Within r²SCAN, the Ca$_{2}$CuNiN$_{2}$(0 0 1) surface [P4$_{2}$/mnm, no. 136] is found to have a work function of 2.21 eV.

GaN: GaN with 1 Mg and 1 Zn added, and 2 Ga and 1 N removed, structure 1935e1 was studied in our DFT code (PBEsol), where its net change in energy since the start equals -1.06 eV.

Within VASP (PBE), Zr$_{3}$Si$_{5}$ on silicon with a substrate doping of 2.5 × 10²⁰ cm⁻³ is found to have a Schottky barrier height for electrons of -0.0976 eV, a depth of the Fermi level in the slab's own bands of 0.098 eV and a log₁₀ ρ$_{c}$ (p-type) of -8.05 Ω cm².

Within HSE, Pb$_{2}$PdF$_{6}$ [C2/m, no. 12] is found to have a computed minimum direct band gap of 3.69 eV.